InAlPt₄Ti₄Sb₂ in I-4 | r2SCAN | E_form -0.96 eV/atom
AgSrTeF in P4/nmm | r2SCAN | E_form -2.16 eV/atom